Computed values

Formula, Space group, System, Method, Remark, Result
gold dialuminide, "Fm-3m, No. 225", "Fe substitutional on Au, chemical-potential range limited by precipitation of the pure elements or by vacancies forming spontaneously, without other compounds as competing phases", RPBE on r2SCAN geometries, not checked against measurements, "solution energy (Au-rich, Fe from bulk Fe) 1.05 eV; solution energy (Al-rich, Fe from bulk Fe) -0.20 eV"
OH-terminated α-cristobalite SiO2(101) with 4.9 single Si-OH groups per nm², -, "band of the Si-O stretch of OH bonded to Hf and Si (one mode per cell) at the reacting site before the step O-HfCl3* + HCOOH → O-HfCl2(O2CH)* + HCl (earlier: HfCl4 binds at O-H and loses Cl as HCl), computational cell 1.6 nm² in area", rev-vdW-DF2, "not checked against measurements; less sure, as it couples to atoms that were held", "infrared intensity (per cell, field normal to the surface) 31 km/mol"